Simulation summary

α-cristobalite SiO2(101) with 4.9 single silanols per nm², reaction O-ZrCl(OH)2* + H2O → O-Zr(OH)3* + HCl (co-reactant's ligand exchange; following O-H* + ZrCl4 → O-ZrCl3* + HCl and then O-ZrCl3* + H2O → O-ZrCl2(OH)* + HCl and then O-ZrCl2(OH)* + H2O → O-ZrCl(OH)2* + HCl; the grafted Zr is bonded to one O and one OH of the surface), 1.63 nm² cell / transition-state theory on r2SCAN+rVV10 (remark: this method missed its lab check on barriers; the products lie above the transition state; the saddle may be that of another motion) / log_10 k(300 °C) for barrier crossing by the adsorbed reactant (k in s⁻¹): 6.1 / log_10 k(400 °C) for barrier crossing by the adsorbed reactant (k in s⁻¹): 7.1